DFT results

| Formula | Symmetry | System | Method | Remark | Result |
|---|---|---|---|---|---|
| Sc$_{2}$ZnO$_{4}$ | R3m | - | SOGGA11 | - | bulk modulus K 134 GPa |
| Ti$_{2}$NbSn | Cmcm | - | r2SCAN+SOC | - | E$_{form}$ -0.4 eV per atom |
| eta-Hf$_{3}$N$_{2}$ | R$\bar{3}$m | - | HSE06 | - | V/N 14 Å³ per atom |
| Zn$_{2}$Cd$_{5}$Te$_{7}$ | Imm2 | - | PBEsol | - | crystallographic density D$_{x}$ 5.833 g/cm3; average nearest-neighbor distance 2.707 angstrom; lattice parameter a 4.497 angstrom; b 31.51 angstrom; cell length c 6.373 angstrom; average nearest-neighbor distance around Zn (CN = 4) 2.647 angstrom |
| TiSi$_{4}$TaC$_{6}$ | P3m1 | (10$\bar{1}$0) plane strained biaxially by +2.4%, remaining dimensions unchanged | PBEsol | doubtful | λ 0.544; electron mean free path (EMFP) at 300 K 3.053 nm |
| LaLuCu$_{2}$O$_{2}$Te$_{2}$ | P4mm | in the unit cell of LaLuCu$_{2}$O$_{2}$Se$_{2}$ | HSE06 | without LO-TO splitting | highest phonon wavenumber at q = 0 (without LO–TO splitting) 500 1/cm |
| Hf2SnS2Se4 | P3m1 | - | MS1 | - | calculated direct gap E$_{g}$,dir 1.613 eV |
| SnGe3Si6 | Imm2 | -3% biaxial strain in the (100) plane | GFN1-xTB (tight binding) | - | calculated electronic band gap 0.0 eV |
| Ba$_{2}$SrIn$_{2}$As$_{2}$P$_{2}$ | Cm | - | PET-MAD-S 1.6 (machine-learned potential) | - | V/N 29 Å³ per atom |
| CuSbSiTe$_{4}$ | I$\bar{4}$ | - | MS2 | doubtful: it includes the strain energy of another functional's geometry | E$_{form}$ 0.1 eV per atom |
| BaSrGeTe$_{5}$ | P1 | - | PBEsol | - | crystallographic density D$_{x}$ 5.630 g/cm3; average nearest-neighbor distance 2.898 angstrom; lattice parameter a 7.039 angstrom; b 7.041 angstrom; cell length c 7.152 angstrom; average nearest-neighbor distance around Ba (CN = 10) 3.656 angstrom |
| Ta$_{2}$Al$_{3}$Pb | Fmmm | - | LDA | - | DOS within ~0.2 eV of E$_{F}$ 0.381 states/eV per atom |